At the r2SCAN level, the (131) surface of NbGaSi (Cmcm) shows a surface energy of 1.78 J/m2.

At the r²SCAN+rVV10 level, Mo3N2 (Immm) shows a bulk modulus of 348 GPa.

According to r2SCAN, Sc5NbN6 (C2/m) has a density of 4.99 g/cm³, an energy above competing phases of 23 meV/atom, a cohesive energy of 6.66 eV/atom and a states at Fermi level of 0.22 per eV per atom.

At the HSE06 level, Cd12Zn3PdTe16 (I-42m) shows a computed band gap of 0.40 eV.

At the r²SCAN+rVV10 level, MgHg7Cd24Se32 (P-43m) shows an energy of formation of -0.64 eV/atom.

At the r2SCAN level, IrB2 (C2/m) shows an energy of formation of -0.05 eV/atom.

According to r2SCAN, Ag13Ga2 (P-1) has a bulk modulus of 101 GPa.

According to DD-RSH-CAM with spin-orbit coupling, thortveitite-type In2Si2O7 has a computed band gap of 6.58 eV.